gaseous VO(OiPr)2, name: diisopropoxooxovanadium by binary-encounter-Bethe (BEB) theory on G0W0 levels//ωB97X-D3(BJ) (remark: not checked against measurements) → total electron-impact ionization cross section Q_ion(10 eV) 0.0601 Å², total electron-impact ionization cross section Q_ion(12 eV) 0.536 Å², total electron-impact ionization cross section Q_ion(15 eV) 2.77 Å², total electron-impact ionization cross section Q_ion(20 eV) 8.31 Å², total electron-impact ionization cross section Q_ion(30 eV) 16.6 Å², total electron-impact ionization cross section Q_ion(50 eV) 23.8 Å²
gaseous Zr(SMe)4, name: tetrakis(methanethiolato)zirconium by binary-encounter-Bethe (BEB) theory on G0W0 levels//ωB97X-D3(BJ) (remark: not checked against measurements) → total electron-impact ionization cross section Q_ion(10 eV) 0.705 Å², total electron-impact ionization cross section Q_ion(12 eV) 3.51 Å², total electron-impact ionization cross section Q_ion(15 eV) 8.15 Å², total electron-impact ionization cross section Q_ion(20 eV) 16.2 Å², total electron-impact ionization cross section Q_ion(30 eV) 26.7 Å², total electron-impact ionization cross section Q_ion(50 eV) 33.7 Å²